[PBEsol] Al3GaP3Sb in Cm, no. 8, -1% strain applied along the [010] axis: cell volume per atom = 22 Å^3/atom